{"formula": "TiMo2RuN4", "sg": "P-3m1", "xc": "DFT-HSE06", "formation enthalpy [eV atom⁻¹]": -0.45}
{"formula": "TiWCoCu", "sg": "Pmmm", "xc": "DFT-r2SCAN", "formation enthalpy [eV atom⁻¹]": 0.12}
{"formula": "Ge4AsP3Se4", "sg": "P1", "xc": "DFT (LDA)", "remark": "doubtful: it includes the strain energy of another functional's geometry", "formation enthalpy [eV atom⁻¹]": -0.05}
{"formula": "Ba2Y2LiAg3", "sg": "I4mm", "xc": "SCAN+rVV10", "remark": "doubtful: the cell isn't fully relaxed", "formation enthalpy [eV atom⁻¹]": -0.22}
{"formula": "La6As2Se3S", "sg": "C2", "xc": "PET-OMat-S (machine-learned potential)", "formation enthalpy [eV atom⁻¹]": -1.91}
{"formula": "Ga5P3As2", "sg": "Imm2", "xc": "DFT (LDA)", "formation enthalpy [eV atom⁻¹]": -0.38}
{"formula": "Rh3Ga", "sg": "P6_3/mmc", "xc": "PET-MAD-S 1.6 (machine-learned potential)", "formation enthalpy [eV atom⁻¹]": -0.29}
{"formula": "La2Ti2SiO9", "sg": "C2/m", "xc": "DFT-PBEsol", "formation enthalpy [eV atom⁻¹]": -3.31}
{"formula": "Mg2PdIn", "sg": "P4/mmm", "xc": "vdW-DF3-opt1", "formation enthalpy [eV atom⁻¹]": -0.39}
{"formula": "RbLiTeI6", "sg": "P312", "xc": "PET-MAD-S 1.6 (machine-learned potential)", "formation enthalpy [eV atom⁻¹]": -0.93}
{"formula": "Ca2La2Zn", "sg": "Cmcm", "xc": "BLYP", "remark": "doubtful: it includes the strain energy of another functional's geometry", "formation enthalpy [eV atom⁻¹]": -0.11}
{"formula": "ordered Ta0.5Nb0.5Co3", "sg": "Fm-3m", "xc": "DFT-r2SCAN", "formation enthalpy [eV atom⁻¹]": -0.04}
{"formula": "TaPdAl", "sg": "I4mm", "xc": "DFT-PBEsol", "formation enthalpy [eV atom⁻¹]": -0.55}
{"formula": "PbO2", "sg": "I4/m", "observed": "PbO2 (tetragonal, P42/mnm): formation enthalpy = -277.4 kJ/mol (298 K)", "xc": "DFT-PBEsol", "formation enthalpy [eV atom⁻¹]": -0.83}
{"formula": "HgCuSTe", "sg": "R3m", "xc": "DFT (LDA)", "formation enthalpy [eV atom⁻¹]": -0.09}
{"formula": "Zr4Rh4BiSb3", "sg": "P-43m", "xc": "vdW-DF3-opt1", "formation enthalpy [eV atom⁻¹]": -0.93}
{"formula": "CaO", "observed": "formation enthalpy = -151.9 kcal/mol, or -3.294 eV/atom (rock-salt, 298 K)", "xc": "RPA@r2SCAN", "formation enthalpy [eV atom⁻¹]": -3.23}
{"formula": "MgAgSn", "sg": "P6_3/mmc", "xc": "optB86b-vdW", "formation enthalpy [eV atom⁻¹]": -0.09}
{"formula": "CaMg3As2N6", "sg": "P1", "xc": "DFT (LDA)", "remark": "doubtful: it includes the strain energy of another functional's geometry", "formation enthalpy [eV atom⁻¹]": -0.92}
{"formula": "LiMg2NS", "sg": "P4/mmm", "xc": "DFT-r2SCAN", "formation enthalpy [eV atom⁻¹]": -1.17}
{"formula": "Zr2WS6", "sg": "C2/m", "xc": "rVV10", "formation enthalpy [eV atom⁻¹]": -1.27}
{"formula": "HfRh4Zn2Ga", "sg": "P4/mmm", "xc": "SCAN", "formation enthalpy [eV atom⁻¹]": -0.83}
{"formula": "ordered LiBa0.5Ca0.5Bi", "sg": "P-3m1", "xc": "PET-OMat-S (machine-learned potential)", "formation enthalpy [eV atom⁻¹]": -0.81}
{"formula": "Hf2Zr2CN3", "sg": "Pmmm", "xc": "DFT-PBEsol", "formation enthalpy [eV atom⁻¹]": -1.75}